SnHgNi₂ (P6̄m2) | PBEsol | formation enthalpy: -0.14 eV per atom
Al₂FeB₆ (R3̄m) | r2SCAN (remark: doubtful: it includes the strain energy of another functional's geometry) | formation enthalpy: -0.06 eV per atom
Co₉PrGe₂ (I4₁/amd) | PBE | formation enthalpy: -0.13 eV per atom
W₃Ti (Ama2) | optB88-vdW | formation enthalpy: 0.05 eV per atom
HfTiCrN₃ (P3m1) | r2SCAN (remark: doubtful: it includes the strain energy of another functional's geometry) | formation enthalpy: -1.55 eV per atom
Zn₄CdS₅ (R3m) | MACE-MPA-0 (machine-learned potential) | formation enthalpy: -0.76 eV per atom
Sn2GeSiSe8 (Pmmm) | PBE | formation enthalpy: -0.03 eV per atom
Sn₆SSe₅ (C2/m) | PET-OMat-S (machine-learned potential) | formation enthalpy: -0.43 eV per atom
Al₈Co₄Hf (I4/mmm) | PBEsol | formation enthalpy: -0.51 eV per atom
Ti3GaN4 (Pm-3m) | PBEsol (remark: doubtful: it includes the strain energy of another functional's geometry) | formation enthalpy: -1.60 eV per atom
GaBO₂Se (Ima2) | PBE (remark: doubtful: it includes the strain energy of another functional's geometry) | formation enthalpy: -1.43 eV per atom
V₂NiNa₂O₇ (P1) | PBE+U | formation enthalpy: -2.15 eV per atom